Calculated properties

calcium difluoride [Fm3̄m], O_{F} defect by DD-RSH-CAM → distance from the O atom to its nearest neighbour, F (charge +3) 1.33 Å, displacement of the O atom from the lattice site (charge +3) 0.09 Å, distance from the O atom to its nearest neighbour, F (charge +2) 1.32 Å, displacement of the O atom from the lattice site (charge +2) 0.14 Å, distance from the O atom to its nearest neighbour, F (charge +1) 2.44 Å, displacement of the O atom from the lattice site (charge +1) 0.01 Å